First-principles data

compound & symmetry & system & functional & surface energy per unit area [J/m2] \\
\hline
B2 S6 Sr3 & C2/c & (110)-oriented surface, top layer Sr, then S & r²SCAN & 0.41 \\
O8 Pb1 Rb2 Se2 & R-3m & (01-12)-oriented surface, top layer O, then Rb & r²SCAN & 0.32 \\
As1 Be1 Cs1 O4 & Pna2₁ & (100)-oriented surface, top layer half a plane of Cs₂O₂, then BeAs, 2 O, O, O, 2 O, BeAs and Cs₂O₂ & r²SCAN & 0.44 \\
Rh2 Ta1 & Pnma & (001)-oriented surface, top layer Rh, then Ta & r²SCAN & 2.41 \\
ordered GaSb₀.₅P₀.₅ & I-42d & (101)-oriented surface, top layer half a plane of Ga, then Sb & r²SCAN & 0.95 \\
α'-Sr2SiO4 & Pnma & (001) surface, ending in Sr over 2 O & r²SCAN & 0.83 \\
Mg1 O6 Re1 Sr2 & C2/m & (31-1)-oriented surface, top layer O, then O & r²SCAN & 1.15 \\
Ag1 F5 Pt1 & C2/c & (11-1)-oriented surface, top layer Ag, then F & r²SCAN & 0.25 \\
ordered Sr₀.₅Ca₀.₅O & R-3m & (10-14)-oriented surface, top layer SrCaO₂, then SrCaO₂ & r²SCAN & 0.67 \\
Ag1 Ba2 Mo1 O6 & C2/m & (20-1)-oriented surface, top layer half a plane of Ag, then BaO₂ & r²SCAN & 0.66 \\
alpha-barium pyrophosphate & - & (101)-oriented surface, top layer Ba, then BaO₂ and PO₃ & r²SCAN & 0.72 \\
ordered Sn₀.₂Ge₀.₈Te & Immm & (010)-oriented surface, top layer SnGe₄Te₅, then SnGe₄Te₅ & r²SCAN+rVV10 & 0.35 \\
BeAlSiO4(OH) & P21/c & (010) surface, ending in BeOH over O & r²SCAN & 0.72 \\
CuNb3O8 & P21/c & (001) surface, ending in O over O & r²SCAN & 0.73 \\
Bi2 Th1 & P4/nmm & (100)-oriented surface, top layer Bi2 Th1, then Bi2 Th1 & r²SCAN+rVV10 & 1.13 \\
Ni1 Si2 Y1 & Cmcm & (131)-oriented surface, top layer Ni, then Si & r²SCAN & 1.43 \\